Computed values

amorphous indium gallium zinc oxide with an atomic ratio of In:Ga:Zn = 1:1:2, O atom (bonded to 1 Ga and 2 Zn at 1.75 to 1.94 Å), quenched, defect-free, sample ID 6
functional: LAK on r2SCAN geometries
remark: such values missed their lab check; a learned potential made the glass
¹⁷O NMR quadrupolar coupling parameter C_Q: 5.74 MHz

InGaZnO4 (amorphous, quench rate = 270 K/ps), O atom (bonded to 1 In and 2 Ga; 2.79 Å from the defect) at an O vacancy holding two H (charge +2; as one H on metal and a hydroxyl; the missing O was bonded to 1 In, 1 Ga and 2 Zn; nearest metals Ga at 1.8 Å, In at 2.1 Å, Zn at 2.4 Å, Zn at 2.5 Å and In at 3.5 Å)
functional: r²SCAN
remark: such values missed their lab check; a learned potential made the glass
¹⁷O NMR quadrupolar coupling parameter C_Q: 5.51 MHz
η (EFG): 0.62

amorphous indium gallium zinc oxide with an atomic ratio of In:Ga:Zn = 2:2:1, O atom (bonded to 2 In and 1 Ga at 1.88 to 2.19 Å), quenched, defect-free, sample ID 6
functional: r2SCAN with semicore states
remark: such values missed their lab check; a learned potential made the glass
¹⁷O NMR quadrupolar coupling parameter C_Q: 4.74 MHz

amorphous indium gallium zinc oxide with an atomic ratio of In:Ga:Zn = 3:1:2, O atom (bonded to 2 In, 1 Ga and 1 Zn; to 2 In and 1 Ga without the defect; 3.93 Å from the defect) at interstitial H (charge +1; as a hydroxyl; nearest metals Zn at 2.3 Å, Zn at 2.5 Å, Zn at 2.5 Å, In at 2.6 Å and In at 2.7 Å)
functional: LAK on r2SCAN geometries
remark: such values missed their lab check; a learned potential made the glass
¹⁷O NMR quadrupolar coupling parameter C_Q: 3.24 MHz

amorphous indium gallium zinc oxide with an atomic ratio of In:Ga:Zn = 1:1:4, O atom (bonded to 1 Ga and 2 Zn; to 1 Ga and 3 Zn without the defect; 3.91 Å from the defect) at an O vacancy (charge 0; the missing O was bonded to 2 In and 2 Zn; nearest metals In at 1.8 Å, In at 2.2 Å, Zn at 2.4 Å, Zn at 3.0 Å and Zn at 3.4 Å)
functional: LAK on r2SCAN geometries
remark: such values missed their lab check; a learned potential made the glass; it may ionize in a larger cell
¹⁷O NMR quadrupolar coupling parameter C_Q: -3.90 MHz

amorphous indium gallium zinc oxide with an atomic ratio of In:Ga:Zn = 4:1:1, O atom (bonded to 2 In and 2 Ga at 1.91 to 2.40 Å), quenched, defect-free, sample ID 3
functional: LAK on r2SCAN geometries
remark: such values missed their lab check; a learned potential made the glass
¹⁷O NMR quadrupolar coupling parameter C_Q: 2.40 MHz

Ga2O3 in the amorphous phase, O atom (bonded to 3 Ga; 3.29 Å from the defect) at an O vacancy holding one H (charge -1; as H on metal; the missing O was bonded to 3 Ga; nearest metals Ga at 1.7 Å, Ga at 1.9 Å, Ga at 2.3 Å, Ga at 3.4 Å and Ga at 3.6 Å)
functional: HSE06 on r2SCAN geometries
remark: such values missed their lab check; a learned potential made the glass; metals trap two of the electrons, and in HSE06 such forms are almost never as stable as charge +1
¹⁷O NMR quadrupolar coupling parameter C_Q: 4.96 MHz

amorphous indium gallium zinc oxide with an atomic ratio of In:Ga:Zn = 1:3:6, O atom (bonded to 1 In and 3 Zn at 1.99 to 2.22 Å), quenched, defect-free, sample ID 2
functional: LAK on r2SCAN geometries
remark: such values missed their lab check; a learned potential made the glass
¹⁷O NMR quadrupolar coupling parameter C_Q: 3.08 MHz

amorphous In-Ga-Zn oxide (In:Ga:Zn = 3:1:1), O atom (bonded to 4 In at 2.17 to 2.40 Å), defect-free, quenched sample 3
functional: LAK on r2SCAN geometries
remark: such values missed their lab check; a learned potential made the glass
¹⁷O NMR quadrupolar coupling parameter C_Q: 2.76 MHz

amorphous indium gallium zinc oxide with an atomic ratio of In:Ga:Zn = 5:1:6, O atom (bonded to 2 In and 1 Zn; 2.76 Å from the defect) at an O vacancy holding one H (charge -1; as H on metal; the missing O was bonded to 3 In; nearest metals In at 1.9 Å, In at 2.2 Å, In at 2.4 Å, In at 2.5 Å and Ga at 3.6 Å)
functional: r²SCAN
remark: such values missed their lab check; a learned potential made the glass; it may ionize in a larger cell; metals trap two of the electrons, and in HSE06 such forms are almost never as stable as charge +1; includes a lasting rearrangement of the glass
¹⁷O NMR quadrupolar coupling parameter C_Q: 5.24 MHz
η (EFG): 0.15

amorphous InGaO_x (In/Ga = 3/1), O atom (bonded to 2 In and 1 Ga at 1.82 to 2.19 Å), quenched, defect-free, sample ID 3
functional: r2SCAN with semicore states
remark: such values missed their lab check; a learned potential made the glass
¹⁷O NMR quadrupolar coupling parameter C_Q: 5.01 MHz

amorphous indium gallium zinc oxide with an atomic ratio of In:Ga:Zn = 4:2:3, O atom (bonded to 3 In and 1 Zn at 1.94 to 2.28 Å), quenched, defect-free, sample ID 2
functional: HSE06 on r2SCAN geometries
remark: such values missed their lab check; a learned potential made the glass
¹⁷O NMR quadrupolar coupling parameter C_Q: -1.98 MHz